[HSE06 hybrid DFT] interstitial C near the interface of nitrided SiO2 on the polar faces of 4H-SiC, 1.2 Å into the amorphous SiO2 from interface 1, the Si face, (0001), of 4H-SiC against nitrided SiO2, bonded to 1 C + 1 H at charge +2, bonded to 1 C + 1 H + 2 Si at charge -2 (remark: one site in one model; the defect moves or rebonds away from this site; not converged with the cell's size; this method missed its lab check): effective correlation energy U (charge +1) = 0.21 eV